{"compound": "cubic MnAu2Ga", "space_group": "Fm-3m, no. 225", "method": "PET-OMat-S (machine-learned potential)", "E_form [eV per atom]": -0.13}